Simulation summary

Calculations on a film of GdSi₂ on SiGe(001) with r2SCAN with HSE06 band edges (remark: 4f levels left out) yield an electron barrier height of 0.614 eV and a hole barrier height of 0.420 eV.
With r2SCAN+rVV10 with HSE06 band edges, we obtain for Pnma YScO3(100) on Pm-3m KHgF3(110) a band offset VBM(YScO₃) − VBM(KHgF₃) of 0.928 eV and a band offset CBM(YScO₃) − CBM(KHgF₃) of 5.06 eV.
Calculations on Pb(111) (Fm3̄m)/InSe(0001) (P6̄m2) with r2SCAN+rVV10 yield a minimum atom–atom distance between film and substrate of 3.45 angstrom and an interface dipole (ID) of -0.513 eV.
Calculations on FePt(001) (P4/mmm)/YOF(0001) (R3̄m) with r2SCAN+rVV10 yield a minimum atom–atom distance between film and substrate of 2.16 angstrom and an interface dipole (ID) of 1.17 eV.
With r2SCAN+rVV10, we obtain for CuGaS₂(110) (I4̄2d)/Si₃Ge(112) (P4̄m2) [diamond structure (110)] a work per unit area to separate the interface into two free surfaces of 2.02 J/m², a minimum atom–atom distance between film and substrate of 2.23 angstrom and an interface dipole (ID) of -0.115 eV.
Calculations on MoO₂(101) (P4₂/mnm)/Hf(101̄1) (P6₃/mmc) with r2SCAN+rVV10 yield a work per unit area to separate the interface into two free surfaces of 4.12 J/m² and a minimum atom–atom distance between film and substrate of 1.98 angstrom.
With HSE06 with spin–orbit coupling, we obtain for In0.5Ga0.5Sb/AlSb on In0.25Al0.75Sb(001) a band offset CBM(AlSb) − CBM(In₀.₅Ga₀.₅Sb) of 0.644 eV, a band offset VBM(In₀.₅Ga₀.₅Sb) − VBM(AlSb) of 0.456 eV, a theoretical energy gap of In₀.₅Ga₀.₅Sb of 0.271 eV and a theoretical energy gap of AlSb of 1.37 eV.
Calculations on CaO with DFT (r2SCAN) yield a mass per unit volume of 3.38 g/cm^3, a signed distance to the hull of all other phases (positive above) of -965 meV atom⁻¹ and an E_coh of 5.68 eV atom⁻¹. As measured, CaO (Fm-3m) has a density of 3.35 g/cm³ (halite, calculated from molar volume) and a cohesive energy of 1061 kJ/mol.